First-principles data

Calculations on lanthanum yttrium gallium oxide (LaYGa2O6) (I-42m, #121) with LAK (remark: doubtful: it includes the strain energy of another functional's geometry) yield an energy of mixing from LaGaO3 and YGaO3 in the I4/mcm structure of 1.406 meV/atom.